Computed values

compound  symmetry  system  method  computed band gap [eV]  expt.
Mn3B4  Immm  (100) surface, 7.3 Å film  DFT-HSE06  0.00  bulk Mn3B4 (Immm): band gap = 0 eV (metallic, no gap)